Relaxed structures from a DFT study of W at the coincidence interface of Cu(111) with Ta-terminated trigonal Ta2N(0001)

They can include metastable forms and reference structures, such as a clean host or a free molecule. Learned potentials proposed many of the starting structures, and made any amorphous part.

A periodic cell (Cu90N18Ta36W), relaxed in r2SCAN with the first 31 atoms held:
145
Lattice="8.849 2.1896 0 -6.3207 6.5687 0 0 0 24.4581" pbc="T T T"
N 0.414 4.614 19.546
N 3.371 5.349 19.546
N 1.256 7.543 19.546
N -0.437 1.718 19.59
N 2.528 2.434 19.555
N 5.494 3.158 19.59
N -2.545 3.871 19.59
N -4.647 6.081 19.555
N -1.689 6.802 19.555
Ta 1.271 1.219 20.847
Ta 4.208 1.929 20.847
Ta -2.966 5.6 20.847
Ta 7.206 2.64 20.903
Ta -0.844 3.46 20.903
Ta 2.095 4.14 20.853
Ta 4.999 4.837 20.903
Ta 0.005 6.324 20.853
Ta 2.941 7.042 20.853
Cu 0.53 4.938 23.033
Cu 3.032 5.288 23.033
Cu -3.376 7.295 23.031
Cu 1.479 7.28 23.033
Cu 0.284 0.52 23.115
Cu 1.645 2.766 23.072
Cu 4.096 3.133 23.115
Cu -1.868 5.094 23.115
Cu -4.493 5.151 23.072
Cu -0.961 7.4 23.072
Cu -0.794 2.678 23.284
Cu 6.504 2.988 23.284
Cu 5.651 5.271 23.284
Cu 2.962 2.179 0.714
Cu 1.741 4.362 0.678
Cu 0.382 6.525 0.676
Cu -4.635 6.58 0.713
Cu -2.119 6.558 0.714
Cu 2.935 6.619 0.679
Cu 0.468 2.135 0.801
Cu 5.412 2.171 0.805
Cu 7.943 2.174 0.757
Cu -0.8 4.327 0.755
Cu -3.352 4.441 0.804
Cu 4.237 4.438 0.754
Cu 6.743 4.376 0.878
Cu -0.826 1.447 2.84
Cu 4.207 1.44 2.819
Cu 1.706 1.451 2.82
Cu 0.442 3.646 2.804
Cu 2.96 3.645 2.785
Cu 5.469 3.636 2.84
Cu -2.104 3.66 2.841
Cu -3.373 5.85 2.821
Cu -0.841 5.831 2.789
Cu 1.688 5.833 2.759
Cu 4.206 5.845 2.809
Cu 0.423 8.004 2.806
Cu 2.954 8.025 2.788
Cu 0.43 0.716 4.867
Cu -0.837 2.914 4.872
Cu 1.694 2.92 4.862
Cu 4.219 2.913 4.868
Cu 6.757 2.907 4.868
Cu -4.634 5.092 4.87
Cu -2.097 5.101 4.872
Cu 0.43 5.101 4.865
Cu 2.944 5.101 4.867
Cu 5.481 5.095 4.873
Cu -3.364 7.288 4.873
Cu -0.828 7.288 4.867
Cu 1.698 7.282 4.87
Cu 0.424 2.189 6.903
Cu 2.973 2.196 6.898
Cu 5.507 2.192 6.911
Cu 8.003 2.181 6.938
Cu -3.364 4.346 6.917
Cu -0.828 4.348 6.945
Cu 4.224 4.386 6.934
Cu 6.75 4.365 6.934
Cu -2.084 6.539 6.901
Cu 0.431 6.543 6.948
Cu -4.642 6.555 6.903
Cu 1.694 4.37 6.961
Cu 2.952 6.558 6.97
Cu 4.275 1.426 8.879
Cu 1.712 1.495 8.885
Cu -3.396 5.8 8.887
Cu -0.825 1.494 8.994
Cu -2.12 3.609 9.015
Cu 5.505 3.637 9.013
Cu 3.027 3.667 8.992
Cu -0.853 5.736 9.006
Cu 0.405 7.977 9.02
Cu 2.898 8.081 9.01
Cu 0.468 3.616 9.051
Cu 1.692 5.811 9.064
Cu 4.219 5.873 9.055
Cu -3.333 7.28 10.764
Cu 4.35 2.703 11.039
Cu 0.58 1.022 11.062
Cu 1.958 2.986 11.084
Cu -2.386 5.037 11.078
Cu -4.799 5.324 11.092
Cu -0.909 7.018 11.072
W 6.877 2.855 11.226
Cu -0.867 3.045 11.162
Cu 0.473 5.004 11.195
Cu 5.412 5.044 11.151
Cu 3.04 5.161 11.191
Cu 1.654 7.202 11.153
Ta 2.918 0.725 13.263
Ta 5.893 1.497 13.348
Ta 2.501 8.72 13.333
Ta 0.806 2.935 13.361
Ta 3.762 3.666 13.351
Ta 6.731 4.385 13.402
Ta -1.245 5.127 13.364
Ta 1.684 5.815 13.407
Ta 4.629 6.533 13.37
N 2.516 2.416 14.64
N -4.63 6.089 14.635
N -1.732 6.812 14.645
N -0.423 1.682 14.652
N 5.451 3.166 14.673
N -2.538 3.935 14.675
N 0.409 4.616 14.69
N 3.366 5.351 14.69
N 1.247 7.542 14.667
Ta 1.255 1.215 15.927
Ta 4.194 1.943 15.931
Ta 7.154 2.676 15.939
Ta -0.859 3.409 15.942
Ta 2.094 4.133 15.94
Ta -2.968 5.608 15.933
Ta -0.018 6.33 15.939
Ta 2.942 7.062 15.943
Ta 5.044 4.874 15.95
Ta 2.943 0.728 18.287
Ta 5.892 1.458 18.291
Ta 8.845 2.191 18.293
Ta 0.834 2.911 18.29
Ta 3.792 3.641 18.293
Ta 6.736 4.374 18.313
Ta -1.276 5.101 18.289
Ta 1.679 5.834 18.282
Ta 4.633 6.563 18.293

A periodic cell (Cu90N18Ta36W), relaxed in r2SCAN with the first 31 atoms held:
145
Lattice="8.849 2.1896 0 -6.3207 6.5687 0 0 0 24.4581" pbc="T T T"
N 0.414 4.614 19.546
N 3.371 5.349 19.546
N 1.256 7.543 19.546
N -0.437 1.718 19.59
N 2.528 2.434 19.555
N 5.494 3.158 19.59
N -2.545 3.871 19.59
N -4.647 6.081 19.555
N -1.689 6.802 19.555
Ta 1.271 1.219 20.847
Ta 4.208 1.929 20.847
Ta -2.966 5.6 20.847
Ta 7.206 2.64 20.903
Ta -0.844 3.46 20.903
Ta 2.095 4.14 20.853
Ta 4.999 4.837 20.903
Ta 0.005 6.324 20.853
Ta 2.941 7.042 20.853
Cu 0.53 4.938 23.033
Cu 3.032 5.288 23.033
Cu -3.376 7.295 23.031
Cu 1.479 7.28 23.033
Cu 0.284 0.52 23.115
Cu 1.645 2.766 23.072
Cu 4.096 3.133 23.115
Cu -1.868 5.094 23.115
Cu -4.493 5.151 23.072
Cu -0.961 7.4 23.072
Cu -0.794 2.678 23.284
Cu 6.504 2.988 23.284
Cu 5.651 5.271 23.284
Cu 2.958 2.171 0.714
Cu 1.738 4.354 0.675
Cu -2.124 6.549 0.714
Cu 0.378 6.514 0.678
Cu -4.64 6.57 0.716
Cu 2.929 6.611 0.678
Cu 0.463 2.127 0.804
Cu 5.41 2.159 0.804
Cu 7.939 2.166 0.755
Cu -0.806 4.317 0.757
Cu -3.356 4.431 0.807
Cu 4.232 4.428 0.755
Cu 6.738 4.364 0.876
Cu -0.836 1.429 2.842
Cu 1.699 1.436 2.819
Cu 4.2 1.422 2.821
Cu -2.112 3.638 2.838
Cu 0.438 3.635 2.804
Cu 2.949 3.627 2.789
Cu 5.46 3.617 2.837
Cu -3.382 5.834 2.822
Cu -0.85 5.814 2.79
Cu 1.682 5.815 2.764
Cu 4.195 5.828 2.807
Cu 0.416 7.987 2.808
Cu 2.944 8.008 2.789
Cu 0.415 0.691 4.867
Cu -0.843 2.896 4.867
Cu 1.679 2.896 4.869
Cu 4.207 2.887 4.87
Cu 6.742 2.881 4.871
Cu -4.648 5.067 4.868
Cu -2.109 5.069 4.862
Cu 0.419 5.086 4.872
Cu 2.938 5.073 4.878
Cu 5.466 5.065 4.865
Cu -3.378 7.264 4.871
Cu -0.837 7.264 4.872
Cu 1.686 7.255 4.879
Cu 7.981 2.144 6.941
Cu 0.405 2.156 6.911
Cu 2.953 2.164 6.896
Cu 5.487 2.158 6.924
Cu -3.377 4.301 6.902
Cu -0.836 4.325 6.942
Cu 6.744 4.339 6.916
Cu -4.66 6.521 6.897
Cu -2.102 6.496 6.883
Cu 1.68 4.346 6.967
Cu 4.216 4.346 6.95
Cu 0.417 6.525 6.984
Cu 2.94 6.523 6.978
Cu 4.233 1.349 8.869
Cu 1.681 1.452 8.88
Cu -3.423 5.725 8.861
Cu -0.848 1.437 8.992
Cu -2.114 3.578 8.997
Cu 0.452 3.58 9.048
Cu 3.026 3.615 9.013
Cu 5.521 3.614 9.008
Cu -0.869 5.699 9.018
Cu 2.869 8.037 9.002
Cu 1.677 5.79 9.089
Cu 4.208 5.817 9.068
Cu 0.358 7.965 9.083
Cu -3.418 7.146 10.739
Cu 0.513 0.976 11.068
W 4.416 2.584 11.15
Cu 1.911 2.903 11.079
Cu -2.466 4.938 11.091
Cu -4.919 5.254 11.084
Cu -0.95 6.827 11.148
Cu 6.942 2.902 11.15
Cu -0.886 2.987 11.156
Cu 0.495 4.918 11.208
Cu 5.417 4.968 11.156
Cu 3.007 5.116 11.193
Cu 1.529 7.253 11.192
Ta 2.952 0.762 13.232
Ta 5.903 1.504 13.343
Ta 4.634 6.54 13.347
Ta 0.776 2.933 13.369
Ta 3.757 3.68 13.379
Ta 6.713 4.37 13.384
Ta -1.241 5.103 13.366
Ta 1.677 5.848 13.406
Ta 2.499 8.719 13.353
N 2.505 2.412 14.636
N -4.631 6.092 14.614
N -1.711 6.829 14.62
N -0.435 1.686 14.659
N 5.457 3.167 14.68
N -2.536 3.903 14.662
N 0.416 4.627 14.688
N 3.363 5.404 14.705
N 1.26 7.551 14.69
Ta 1.256 1.22 15.925
Ta 4.199 1.947 15.923
Ta -0.853 3.415 15.936
Ta 2.095 4.142 15.943
Ta -2.962 5.614 15.916
Ta -0.015 6.337 15.936
Ta 7.16 2.688 15.955
Ta 5.047 4.885 15.953
Ta 2.945 7.079 15.957
Ta 5.889 1.46 18.293
Ta 8.842 2.194 18.3
Ta 0.834 2.911 18.287
Ta 3.791 3.642 18.293
Ta 6.737 4.376 18.316
Ta -1.277 5.101 18.288
Ta 1.678 5.835 18.281
Ta 4.636 6.564 18.294
Ta -3.378 7.292 18.281

A periodic cell (Cu90N18Ta36W), relaxed in r2SCAN with the first 31 atoms held:
145
Lattice="8.849 2.1896 0 -6.3207 6.5687 0 0 0 24.4581" pbc="T T T"
N 0.414 4.614 19.546
N 3.371 5.349 19.546
N 1.256 7.543 19.546
N -0.437 1.718 19.59
N 2.528 2.434 19.555
N 5.494 3.158 19.59
N -2.545 3.871 19.59
N -4.647 6.081 19.555
N -1.689 6.802 19.555
Ta 1.271 1.219 20.847
Ta 4.208 1.929 20.847
Ta -2.966 5.6 20.847
Ta 7.206 2.64 20.903
Ta -0.844 3.46 20.903
Ta 2.095 4.14 20.853
Ta 4.999 4.837 20.903
Ta 0.005 6.324 20.853
Ta 2.941 7.042 20.853
Cu 0.53 4.938 23.033
Cu 3.032 5.288 23.033
Cu -3.376 7.295 23.031
Cu 1.479 7.28 23.033
Cu 0.284 0.52 23.115
Cu 1.645 2.766 23.072
Cu 4.096 3.133 23.115
Cu -1.868 5.094 23.115
Cu -4.493 5.151 23.072
Cu -0.961 7.4 23.072
Cu -0.794 2.678 23.284
Cu 6.504 2.988 23.284
Cu 5.651 5.271 23.284
Cu 2.95 2.187 0.714
Cu 1.73 4.369 0.676
Cu 0.371 6.533 0.675
Cu -4.646 6.586 0.714
Cu -2.129 6.565 0.709
Cu 2.923 6.626 0.672
Cu 0.456 2.144 0.802
Cu 5.399 2.179 0.802
Cu 7.932 2.182 0.755
Cu -0.812 4.333 0.753
Cu -3.361 4.447 0.803
Cu 4.224 4.444 0.752
Cu 6.733 4.382 0.878
Cu -0.846 1.458 2.841
Cu 1.684 1.465 2.815
Cu 4.186 1.453 2.818
Cu 5.448 3.649 2.838
Cu -2.124 3.672 2.839
Cu 0.422 3.661 2.8
Cu 2.937 3.656 2.786
Cu -0.862 5.844 2.783
Cu 1.669 5.847 2.755
Cu -3.392 5.865 2.815
Cu 4.185 5.858 2.803
Cu 0.401 8.019 2.804
Cu 2.933 8.035 2.784
Cu 0.399 0.726 4.862
Cu 2.921 0.742 4.865
Cu -0.867 2.932 4.864
Cu 1.657 2.937 4.859
Cu 4.189 2.93 4.87
Cu 6.726 2.925 4.873
Cu -4.656 5.11 4.858
Cu -2.127 5.12 4.864
Cu 0.401 5.125 4.858
Cu 2.919 5.116 4.863
Cu 5.45 5.113 4.871
Cu -0.856 7.307 4.862
Cu 1.669 7.298 4.865
Cu 0.369 2.198 6.893
Cu 2.916 2.223 6.893
Cu 5.465 2.208 6.917
Cu 7.964 2.191 6.942
Cu -3.392 4.371 6.92
Cu -0.867 4.378 6.926
Cu 1.653 4.394 6.949
Cu 4.19 4.406 6.942
Cu 6.715 4.39 6.93
Cu -4.68 6.569 6.898
Cu -2.133 6.575 6.883
Cu 0.397 6.574 6.949
Cu 2.931 6.58 6.947
Cu 1.629 1.5 8.869
Cu 4.193 1.469 8.875
Cu -3.43 5.831 8.888
Cu -0.904 1.471 9.002
Cu -2.143 3.635 9.014
Cu 0.405 3.622 9.016
Cu 2.979 3.694 8.998
Cu 5.47 3.664 9.001
Cu -0.905 5.793 8.969
Cu 1.678 5.854 9.036
Cu 2.867 8.08 9.01
Cu 4.203 5.893 9.056
Cu 0.35 8.006 9.052
Cu 2.878 0.751 10.764
Cu 4.345 2.777 11.028
Cu -1.045 7.141 11.041
Cu 0.437 1.006 11.069
Cu -0.944 2.961 11.149
Cu 1.917 2.963 11.061
Cu -2.416 5.066 11.066
Cu -4.838 5.355 11.112
Cu 6.767 2.909 11.155
Cu 5.408 5.05 11.17
W 0.4 5.075 11.216
Cu 3.027 5.223 11.176
Cu 1.589 7.38 11.181
Ta 2.925 0.745 13.273
Ta 5.917 1.469 13.343
Ta 3.752 3.68 13.334
Ta -1.24 5.114 13.348
Ta 0.805 2.948 13.36
Ta 6.735 4.37 13.393
Ta 1.692 5.848 13.416
Ta 4.633 6.539 13.375
Ta 2.521 8.744 13.375
N 2.523 2.431 14.643
N 5.447 3.163 14.645
N -4.624 6.09 14.642
N -1.701 6.831 14.635
N -0.434 1.699 14.672
N -2.533 3.878 14.673
N 0.411 4.621 14.713
N 3.388 5.333 14.703
N 1.242 7.559 14.693
Ta 1.257 1.214 15.915
Ta 4.204 1.949 15.919
Ta 7.148 2.68 15.948
Ta -2.952 5.603 15.915
Ta 2.946 7.057 15.936
Ta -0.86 3.4 15.962
Ta 2.109 4.126 15.96
Ta 5.053 4.859 15.954
Ta -0.014 6.337 15.954
Ta 5.89 1.461 18.29
Ta 8.845 2.191 18.288
Ta 0.836 2.908 18.292
Ta 3.791 3.638 18.297
Ta 6.737 4.372 18.319
Ta -1.277 5.101 18.296
Ta 1.68 5.835 18.285
Ta 4.635 6.563 18.287
Ta -3.377 7.293 18.276

A periodic cell (Cu90N18Ta36W), relaxed in r2SCAN with the first 31 atoms held:
145
Lattice="8.849 2.1896 0 -6.3207 6.5687 0 0 0 24.4581" pbc="T T T"
N 0.414 4.614 19.546
N 3.371 5.349 19.546
N 1.256 7.543 19.546
N -0.437 1.718 19.59
N 2.528 2.434 19.555
N 5.494 3.158 19.59
N -2.545 3.871 19.59
N -4.647 6.081 19.555
N -1.689 6.802 19.555
Ta 1.271 1.219 20.847
Ta 4.208 1.929 20.847
Ta -2.966 5.6 20.847
Ta 7.206 2.64 20.903
Ta -0.844 3.46 20.903
Ta 2.095 4.14 20.853
Ta 4.999 4.837 20.903
Ta 0.005 6.324 20.853
Ta 2.941 7.042 20.853
Cu 0.53 4.938 23.033
Cu 3.032 5.288 23.033
Cu -3.376 7.295 23.031
Cu 1.479 7.28 23.033
Cu 0.284 0.52 23.115
Cu 1.645 2.766 23.072
Cu 4.096 3.133 23.115
Cu -1.868 5.094 23.115
Cu -4.493 5.151 23.072
Cu -0.961 7.4 23.072
Cu -0.794 2.678 23.284
Cu 6.504 2.988 23.284
Cu 5.651 5.271 23.284
Cu 2.969 2.193 0.716
Cu -0.79 4.342 0.75
Cu 1.75 4.378 0.677
Cu 0.39 6.539 0.678
Cu -4.631 6.594 0.712
Cu -2.11 6.572 0.715
Cu 2.943 6.634 0.679
Cu 0.475 2.151 0.802
Cu 5.419 2.184 0.807
Cu 7.95 2.189 0.757
Cu 4.244 4.448 0.754
Cu -3.342 4.456 0.801
Cu -2.099 2.2 0.879
Cu -0.812 1.472 2.84
Cu 1.719 1.477 2.819
Cu 4.219 1.465 2.823
Cu -2.086 3.688 2.835
Cu 0.456 3.678 2.802
Cu 2.971 3.671 2.786
Cu 5.483 3.66 2.841
Cu -3.364 5.877 2.816
Cu -0.826 5.856 2.788
Cu 1.704 5.861 2.762
Cu 4.221 5.869 2.805
Cu 0.436 8.031 2.809
Cu 2.966 8.05 2.793
Cu 0.446 0.751 4.87
Cu 2.97 0.756 4.875
Cu 4.235 2.948 4.866
Cu 6.777 2.944 4.873
Cu -0.815 2.954 4.865
Cu 1.707 2.957 4.861
Cu -4.617 5.125 4.868
Cu -2.082 5.144 4.862
Cu 0.453 5.146 4.871
Cu 2.967 5.137 4.869
Cu 5.508 5.134 4.864
Cu -0.806 7.324 4.87
Cu 1.716 7.321 4.881
Cu -2.064 2.23 6.933
Cu 0.436 2.232 6.907
Cu 2.983 2.24 6.893
Cu 5.531 2.239 6.909
Cu -3.336 4.4 6.914
Cu -0.811 4.406 6.919
Cu 4.268 4.436 6.915
Cu -4.63 6.596 6.902
Cu -2.068 6.596 6.898
Cu 8.023 2.224 6.955
Cu 1.72 4.416 6.959
Cu 0.458 6.599 6.978
Cu 2.976 6.601 6.978
Cu 4.298 1.495 8.876
Cu 1.703 1.556 8.893
Cu -3.378 5.867 8.887
Cu -0.81 1.528 9.018
Cu -2.077 3.675 9.01
Cu 0.461 3.683 9.022
Cu 3.112 3.72 8.956
Cu 5.573 3.695 8.995
Cu -0.841 5.809 8.988
Cu 2.916 8.112 9.024
Cu 1.734 5.846 9.095
Cu 4.277 5.932 9.053
Cu 0.424 8.043 9.068
Cu 3.011 0.815 10.748
Cu 0.531 1.079 11.096
Cu 4.558 2.759 11.067
Cu -2.415 5.071 11.066
Cu -4.795 5.477 11.128
Cu -0.953 7.059 11.075
Cu 6.94 2.968 11.166
Cu -0.852 3.098 11.186
W 2.014 3.153 11.151
Cu 0.425 5.145 11.152
Cu 5.487 5.051 11.154
Cu 3.127 5.407 11.191
Cu 1.589 7.372 11.198
Ta 2.907 0.75 13.248
Ta 5.912 1.482 13.347
Ta 3.726 3.67 13.334
Ta 0.79 2.906 13.393
Ta 6.716 4.374 13.399
Ta -1.265 5.136 13.354
Ta 1.676 5.82 13.377
Ta 4.632 6.557 13.365
Ta 2.508 8.714 13.366
N -1.714 6.83 14.632
N -0.458 1.65 14.682
N 2.52 2.412 14.665
N 5.457 3.148 14.662
N -2.531 3.904 14.657
N 0.403 4.631 14.681
N 3.357 5.357 14.679
N -4.634 6.089 14.65
N 1.242 7.53 14.672
Ta 1.249 1.202 15.94
Ta 4.205 1.937 15.935
Ta -0.858 3.4 15.938
Ta 2.092 4.135 15.944
Ta 5.043 4.859 15.93
Ta -2.959 5.593 15.919
Ta -0.018 6.327 15.944
Ta 2.935 7.053 15.942
Ta 7.144 2.666 15.954
Ta 5.889 1.457 18.299
Ta 8.843 2.189 18.294
Ta 0.832 2.91 18.29
Ta 3.791 3.641 18.292
Ta 6.734 4.373 18.31
Ta -1.278 5.098 18.289
Ta 1.678 5.834 18.282
Ta 4.632 6.561 18.287
Ta -3.379 7.291 18.284

A periodic cell (Cu90N18Ta36W), relaxed in r2SCAN with the first 31 atoms held:
145
Lattice="8.849 2.1896 0 -6.3207 6.5687 0 0 0 24.4581" pbc="T T T"
N 0.414 4.614 19.546
N 3.371 5.349 19.546
N 1.256 7.543 19.546
N -0.437 1.718 19.59
N 2.528 2.434 19.555
N 5.494 3.158 19.59
N -2.545 3.871 19.59
N -4.647 6.081 19.555
N -1.689 6.802 19.555
Ta 1.271 1.219 20.847
Ta 4.208 1.929 20.847
Ta -2.966 5.6 20.847
Ta 7.206 2.64 20.903
Ta -0.844 3.46 20.903
Ta 2.095 4.14 20.853
Ta 4.999 4.837 20.903
Ta 0.005 6.324 20.853
Ta 2.941 7.042 20.853
Cu 0.53 4.938 23.033
Cu 3.032 5.288 23.033
Cu -3.376 7.295 23.031
Cu 1.479 7.28 23.033
Cu 0.284 0.52 23.115
Cu 1.645 2.766 23.072
Cu 4.096 3.133 23.115
Cu -1.868 5.094 23.115
Cu -4.493 5.151 23.072
Cu -0.961 7.4 23.072
Cu -0.794 2.678 23.284
Cu 6.504 2.988 23.284
Cu 5.651 5.271 23.284
Cu 2.841 2.18 0.72
Cu 1.617 4.363 0.69
Cu 0.26 6.525 0.668
Cu -4.757 6.579 0.725
Cu -2.241 6.554 0.705
Cu 2.812 6.619 0.674
Cu 0.35 2.136 0.827
Cu 5.288 2.174 0.788
Cu 7.827 2.174 0.76
Cu -0.928 4.321 0.764
Cu -3.481 4.436 0.799
Cu 4.111 4.438 0.752
Cu 6.62 4.371 0.883
Cu 1.491 1.444 2.839
Cu 3.992 1.44 2.821
Cu 0.22 3.648 2.814
Cu 2.741 3.64 2.789
Cu 5.251 3.631 2.837
Cu -2.333 3.662 2.836
Cu -1.065 5.836 2.787
Cu 1.464 5.836 2.758
Cu 3.982 5.848 2.794
Cu -3.598 5.852 2.815
Cu 0.199 8.006 2.815
Cu 2.727 8.021 2.797
Cu -1.046 1.441 2.857
Cu 2.634 5.105 4.85
Cu 0.114 0.702 4.88
Cu 2.646 0.711 4.889
Cu -1.168 2.921 4.854
Cu 1.377 2.913 4.86
Cu 3.908 2.904 4.88
Cu 6.437 2.897 4.898
Cu -2.428 5.114 4.861
Cu 0.106 5.113 4.861
Cu 5.16 5.095 4.86
Cu -1.148 7.285 4.901
Cu 1.372 7.279 4.892
Cu 3.896 7.281 4.864
Cu -0.018 2.188 6.859
Cu 2.556 2.167 6.901
Cu -3.778 4.352 6.913
Cu -1.278 4.384 6.894
Cu 1.29 4.387 6.901
Cu 3.818 4.374 6.917
Cu 6.316 4.365 6.927
Cu -5.038 6.534 6.921
Cu 5.077 2.167 6.98
Cu 7.599 2.166 6.987
Cu -2.504 6.535 6.962
Cu 0.02 6.55 7.006
Cu 2.552 6.566 6.971
Cu 1.13 1.471 8.839
Cu 2.51 3.625 8.901
Cu -0.095 3.703 8.857
Cu 3.672 1.35 9.014
Cu -1.409 1.499 8.983
Cu -2.619 3.63 8.999
Cu 4.952 3.61 9.038
Cu -3.897 5.763 8.99
Cu 3.742 5.804 9.023
Cu -1.334 5.78 9.093
Cu 1.272 5.856 9.07
Cu -0.105 8.001 9.095
Cu 2.443 8.088 9.106
Cu 1.09 2.987 10.734
W 1.947 0.633 11.112
Cu -0.514 1.064 11.142
Cu 3.534 2.642 11.077
Cu -1.338 3.292 11.104
Cu 2.568 4.854 11.138
Cu 0.13 5.229 11.149
Cu 5.961 2.893 11.192
Cu -2.847 5.131 11.166
Cu 5.002 5.056 11.171
Cu -1.506 7.137 11.204
Cu 3.444 7.082 11.153
Cu 1.09 7.454 11.22
Ta 0.893 2.89 13.231
Ta -6.216 6.524 13.34
Ta -2.052 2.165 13.359
Ta 3.895 3.695 13.367
Ta -4.145 4.396 13.392
Ta -1.214 5.112 13.355
Ta 1.728 5.866 13.369
Ta -3.25 7.311 13.391
Ta -0.343 8.019 13.406
N -0.349 1.697 14.627
N 2.563 2.461 14.629
N 0.478 4.6 14.626
N 5.535 3.16 14.683
N -2.466 3.885 14.661
N 3.415 5.362 14.666
N -4.572 6.092 14.682
N -1.584 6.784 14.713
N 1.323 7.539 14.693
Ta 1.311 1.226 15.924
Ta 4.263 1.952 15.939
Ta 7.218 2.679 15.939
Ta -0.787 3.401 15.921
Ta 2.151 4.133 15.93
Ta 5.108 4.864 15.939
Ta -2.891 5.591 15.953
Ta 0.059 6.315 15.962
Ta 2.998 7.048 15.958
Ta 0.005 0.003 18.294
Ta -2.102 2.185 18.309
Ta 0.842 2.912 18.288
Ta 3.802 3.638 18.291
Ta -4.202 4.37 18.296
Ta -1.264 5.098 18.295
Ta 1.694 5.832 18.293
Ta -3.367 7.292 18.284
Ta -0.418 8.028 18.29

A periodic cell (Cu90N18Ta36W), relaxed in r2SCAN with the first 31 atoms held:
145
Lattice="8.849 2.1896 0 -6.3207 6.5687 0 0 0 24.4581" pbc="T T T"
N 0.414 4.614 19.546
N 3.371 5.349 19.546
N 1.256 7.543 19.546
N -0.437 1.718 19.59
N 2.528 2.434 19.555
N 5.494 3.158 19.59
N -2.545 3.871 19.59
N -4.647 6.081 19.555
N -1.689 6.802 19.555
Ta 1.271 1.219 20.847
Ta 4.208 1.929 20.847
Ta -2.966 5.6 20.847
Ta 7.206 2.64 20.903
Ta -0.844 3.46 20.903
Ta 2.095 4.14 20.853
Ta 4.999 4.837 20.903
Ta 0.005 6.324 20.853
Ta 2.941 7.042 20.853
Cu 0.53 4.938 23.033
Cu 3.032 5.288 23.033
Cu -3.376 7.295 23.031
Cu 1.479 7.28 23.033
Cu 0.284 0.52 23.115
Cu 1.645 2.766 23.072
Cu 4.096 3.133 23.115
Cu -1.868 5.094 23.115
Cu -4.493 5.151 23.072
Cu -0.961 7.4 23.072
Cu -0.794 2.678 23.284
Cu 6.504 2.988 23.284
Cu 5.651 5.271 23.284
Cu 2.954 2.184 0.711
Cu 1.735 4.364 0.677
Cu 0.377 6.528 0.678
Cu -4.641 6.579 0.712
Cu -2.122 6.561 0.712
Cu 2.929 6.622 0.677
Cu 0.462 2.138 0.807
Cu 5.406 2.175 0.807
Cu 7.937 2.178 0.756
Cu -0.807 4.329 0.756
Cu -3.356 4.442 0.807
Cu 4.23 4.439 0.755
Cu 6.737 4.378 0.881
Cu -0.838 1.449 2.848
Cu 1.696 1.447 2.818
Cu 4.191 1.447 2.816
Cu 2.945 3.645 2.79
Cu 5.459 3.64 2.847
Cu -2.113 3.662 2.847
Cu 0.431 3.651 2.808
Cu -0.85 5.834 2.791
Cu 1.679 5.835 2.761
Cu 4.196 5.849 2.807
Cu -3.376 5.856 2.818
Cu 0.411 8.009 2.807
Cu 2.942 8.028 2.79
Cu 0.411 0.715 4.878
Cu -0.85 2.918 4.882
Cu 1.672 2.91 4.859
Cu 4.199 2.922 4.878
Cu 6.737 2.911 4.882
Cu -4.636 5.101 4.859
Cu -2.104 5.107 4.879
Cu 0.417 5.109 4.869
Cu 2.936 5.104 4.867
Cu 5.467 5.104 4.881
Cu -3.379 7.294 4.877
Cu -0.852 7.3 4.858
Cu 1.68 7.288 4.867
Cu 0.392 2.181 6.925
Cu 2.945 2.197 6.905
Cu 5.475 2.204 6.925
Cu -3.367 4.358 6.925
Cu 1.68 4.356 6.947
Cu 6.732 4.374 6.944
Cu -4.658 6.563 6.905
Cu -2.109 6.553 6.905
Cu 0.393 6.571 6.947
Cu 2.955 6.576 6.947
Cu 7.973 2.181 6.957
Cu -0.837 4.355 6.957
Cu 4.213 4.396 6.955
Cu 4.245 1.422 8.897
Cu 1.684 1.506 8.897
Cu -3.43 5.815 8.899
Cu -0.871 1.482 9.028
Cu -2.13 3.613 9.027
Cu 5.501 3.648 9.027
Cu 3.06 3.651 9.024
Cu -0.91 5.727 9.027
Cu 2.876 8.125 9.025
Cu 0.455 3.581 9.094
W 1.675 5.836 9.07
Cu 4.239 5.903 9.092
Cu 0.334 8.02 9.094
Cu -3.379 7.295 10.762
Cu 0.522 1.155 11.115
Cu 4.518 2.608 11.115
Cu -2.541 4.986 11.116
Cu 6.915 2.931 11.178
Cu 2.099 3.013 11.151
Cu -0.955 3.069 11.178
Cu 0.506 4.946 11.222
Cu 5.384 4.941 11.177
Cu 3.031 5.272 11.221
Cu -4.937 5.428 11.152
Cu -0.981 6.882 11.153
Cu 1.49 7.297 11.221
Ta 2.938 0.731 13.24
Ta 5.919 1.484 13.365
Ta 0.797 2.936 13.363
Ta 3.76 3.672 13.363
Ta 6.731 4.381 13.387
Ta -1.246 5.116 13.364
Ta 1.675 5.838 13.39
Ta 4.629 6.531 13.365
Ta 2.508 8.729 13.365
N 2.515 2.413 14.632
N -4.626 6.091 14.632
N -1.711 6.826 14.632
N -0.43 1.693 14.661
N 5.458 3.169 14.661
N -2.529 3.9 14.662
N 0.417 4.625 14.687
N 3.358 5.357 14.687
N 1.253 7.538 14.687
Ta 1.259 1.216 15.922
Ta 4.201 1.946 15.922
Ta 7.153 2.682 15.944
Ta -0.853 3.407 15.944
Ta 2.1 4.131 15.942
Ta 5.051 4.869 15.944
Ta -2.958 5.605 15.922
Ta -0.014 6.331 15.943
Ta 2.946 7.062 15.943
Ta 5.891 1.46 18.288
Ta 8.844 2.191 18.29
Ta 0.834 2.909 18.288
Ta 3.791 3.64 18.29
Ta 6.736 4.373 18.316
Ta -1.276 5.1 18.29
Ta 1.679 5.834 18.286
Ta 4.635 6.562 18.288
Ta -3.376 7.293 18.283
